Computed values

Within transition-state theory on rev-vdW-DF2//r²SCAN+rVV10 (no better than guessing on published processes), the initial uptake of tetrakis(dimethylamido)hafnium after the inhibitor acetylacetone (enol) (100 Pa; a full layer wherever it stays) on bare Ru(0001) vs. a-HfO2 (6.7 OH/nm²) (partial pressure of the precursor: 10 Pa) (remark: this method missed its lab check on sticking probabilities; first steps on ideal surfaces, not a film's selectivity; one patch of a glass that a learned potential made; the limits are for a further step that takes 1 s or no time; this approach missed its lab check on selectivity; uptake on HfO2 may be too low) is found to have a minimum log10 ratio of the uptake rate on Ru(0001) to that on HfO2 at 150 °C of 9.1, a minimum log10 ratio of the uptake rate on Ru(0001) to that on HfO2 at 250 °C of 7.3, an upper limit of log10(R_Ru(0001)/R_HfO2) for uptake at 150 °C of 15.3 and an upper limit of log10(R_Ru(0001)/R_HfO2) for uptake at 250 °C of 15.1.